Simulation summary

With RPBE on rescaled r²SCAN geometries, we obtain for (0001) cleavage through a layer of substitutional V on Ru sites in Ru (No. 194) (vanadium sheet concentration 3.95/nm², equivalent to 1 in every 4 primitive planar cells, neutral supercell, split at an interlayer distance of 2.13 Å) (remark: not checked against measurements; may be of another magnetic state) a W_sep(with V) − W_sep(pure) per V atom for rigid cleavage of 0.15 eV, a maximum traction under rigid separation (estimated at the r2SCAN peak-traction opening) of 34.8 GPa and a relative change in peak traction compared with the pure crystal, estimated at the r2SCAN peak opening of -0.2 %.